DFT results

crystal	symmetry	case	functional	result	measured
NaBC6	P-6, No. 174	-	DFT-r2SCAN	volume per atom 11.2 Å³ per atom	-
Sc2HfSe5	C2/m	-	r2SCAN+rVV10	volume per atom 24.8 Å³ per atom	-
LaRu2P2	P21/m	interstitial He	DFT-r2SCAN	M_tot(host cell + one He atom) − M_tot(host cell) 0.00 Bohr magnetons	-
IrAlI2Br4	C2/c, No. 15	-	r2SCAN+rVV10	D_calc 5.66 g/cc; decomposition energy (negative if stable) 8 meV/atom; atomization energy per atom 3.27 eV per atom	-
La3Ca2N4	C2/m, No. 12	-	DFT-r2SCAN	D_calc 5.13 g/cc; atomization energy per atom 5.20 eV per atom; electronic density of states at the Fermi level N(EF) 0.11 per eV per atom	-
Ca3Ho3MnBi2	P-62m	-	DFT-r2SCAN	shear modulus μ 29 GPa; Young's modulus E 70 GPa	-
RhTaGe	F-43m, No. 216	-	DFT-r2SCAN	D_calc 11.33 g/cc; decomposition energy (negative if stable) -99 meV/atom; atomization energy per atom 6.35 eV per atom	-
Ba2Na2CsH7	I4/mmm, No. 139	-	HSEsol	calculated bandgap 3.46 eV	-
Al2Ge2O7	P-1, No. 2	-	DFT-r2SCAN	calculated bandgap 4.14 eV	-
TlCoO4H2	Cm, No. 8	-	r2SCAN+rVV10	bulk modulus K 110 GPa	-
Sb2O3	R-3c	-	DFT-r2SCAN	E_f -1.20 eV per atom	Sb2O3 (β, cubic, Fd-3m): formation enthalpy = -721 kJ/mol
InHg3AsSF4	P3m1, No. 156	-	DFT-r2SCAN	E_f -1.42 eV per atom	-
AlCuSi2As4	Pmn2_1, No. 31	-	DFT-r2SCAN	bulk modulus K 81 GPa	-
Ni2Fe	Cmcm, No. 63	-	DFT-r2SCAN	D_calc 8.72 g/cc; decomposition energy (negative if stable) 55 meV/atom; atomization energy per atom 4.72 eV per atom; electronic density of states at the Fermi level N(EF) 0.53 per eV per atom	Ni2Fe (awaruite, Pm-3m): density = 8.1 g/cm³ (natural mineral, specific gravity, minor Co, S and SiO2)
MoZnTeO6(001) slab	P2_12_12, No. 18	-	r2SCAN+D4	ionization potential (IP) 8.18 eV	-
Bi2Ca4O	I-42d, No. 122	-	DFT-r2SCAN	magnetization M 0.00 μB per atom	-
kieserite-type MgSeO4·H2O	C2/c, No. 15	-	DFT-PBEsol	volume per atom 10.8 Å³ per atom	-
LiAlS2	R-3m	-	r2SCAN+rVV10	magnetization M 0.00 μB per atom	-
cubic rubidium hexaiodoplatinate(111) slab	-	-	DFT-r2SCAN	ionization potential (IP) 5.72 eV	-
Pd12Ta(110) slab	Im-3, No. 204	-	DFT-r2SCAN	surface energy 1.61 J m-2	-
Li29Mg2O(CN2)15(NH2)	Cm, No. 8	-	DFT-r2SCAN	bulk modulus K 48 GPa	-
Zr3O3N2	P-1, No. 2	-	DFT-r2SCAN	D_calc 5.03 g/cc; atomization energy per atom 7.26 eV per atom	-
Be2PtNi(210) slab	Fm-3m, No. 225	ISPIN = 1	DFT-r2SCAN	surface energy 2.30 J m-2	-
Ga2Ir2Ge	Pbcn, No. 60	-	DFT-r2SCAN	E_f -0.43 eV per atom	-
CuPt2(0001) slab	P-3m1, No. 164	-	DFT-r2SCAN	surface energy 1.13 J m-2	-
V3CrFe2O12	P-1, No. 2	-	r2SCAN+U	largest atomic magnetic moment 3.95 Bohr magnetons; magnetisation μ0M 0.00 T; FM stabilisation energy against the most favourable competing order -14 meV per magnetic atom	-
La2CBr2	P-3m1, No. 164	-	r2SCAN+D4	shear modulus μ 15 GPa; Young's modulus E 37 GPa	-
Cs4Sr(SH)3(SeH)3	R3c	-	DFT-HSE06	calculated bandgap 4.08 eV	-
PtLa	P6_3/mmc, No. 194	-	r2SCAN with the RPA's correction	average vacancy-set energy with RPA correction 1.94 eV	-
HfAgCsTe3	Cmcm, No. 63	-	DFT-r2SCAN	volume per atom 34.0 Å³ per atom	-
PtCs2Te2	Immm, No. 71	-	r2SCAN+rVV10	D_calc 6.33 g/cc; decomposition energy (negative if stable) -48 meV/atom; atomization energy per atom 3.50 eV per atom	-
PtTe	P6_3/mmc, No. 194	-	DFT-r2SCAN	E_f -0.19 eV per atom	-